Simulation summary

- tetragonal SrPbW2S8 (I-4): PET-MAD-S 1.6 (machine-learned potential) bulk modulus B 40 GPa
- monoclinic CoPdTi2 (Pm): rMS-RPBEl (remark: doubtful: it includes the strain energy of another functional's geometry) formation energy -0.42 eV/atom
- ZrMo2O8 (C2/m), +1.6% uniaxial strain along [001]: HSE06+BSE lowest direct exciton binding energy 0.891 eV, excitation energy of the lowest-lying bright excitonic state 3.628 eV, refractive index at λ = 589 nm from the Bethe–Salpeter equation 2.242
- tetragonal CaScAl6 (P4/mmm): MS2 D(E) averaged from about 0.2 eV below to about 0.2 eV above E_F 0.335 states/eV per atom
- Ag3TeS3F (R3m): HSE volume 24.3 Å3/atom
- trigonal HfW2O8 (P-3m1), (0001) in-plane biaxial strain of -1%: LMBJ theoretical E_g^dir 4.992 eV
- tetragonal TiRh5Ni2 (I4/mmm), with the lattice vectors of MnRh5Ni2: GGA-PBEsol D(E) averaged from about 0.2 eV below to about 0.2 eV above E_F 1.265 states/eV per atom
- orthorhombic Ca5Ga2P4 (Cmce): HSE (remark: doubtful: it includes the strain energy of another functional's geometry) formation energy -0.91 eV/atom
- orthorhombic In4GaScAs6 (Pmm2): PET-OMAD-S (machine-learned potential) volume 27.2 Å3/atom
- Ni2CuAl4 (I4/mmm): r²SCAN (remark: doubtful) polycrystalline shear modulus in the Voigt-Reuss-Hill approximation 67.84 GPa, VRH Young's modulus 172.1 GPa, second-order elastic constant C11 213.2 GPa, second-order elastic constant C12 65.20 GPa, second-order elastic constant C33 202.4 GPa, ν_H 0.268
- C6H8P2 (P21/c): rVV10 formation energy -0.03 eV/atom
- tetragonal Cs2CdZnF6 (P4/mmm), P4/mmm ordered phase, 67% dissimilar pairs: r²SCAN volume 16.5 Å3/atom
- orthorhombic BAl6P2As5 (Imm2): GGA-PBEsol CBM effective mass 0.35 m0
- hexagonal VPdGa (P6_3/mmc): DFT-LDA (remark: not the ground state; doubtful) D(E) averaged from about 0.2 eV below to about 0.2 eV above E_F 1.011 states/eV per atom
- Ga5N3As2 (R3m): PET-OMAD-S (machine-learned potential) volume 15.3 Å3/atom
- orthorhombic Cs4Au2PSb (Amm2): r²SCAN v_t (polycrystal) 0.939 km/s, Debye temperature derived from elastic moduli 92.83 K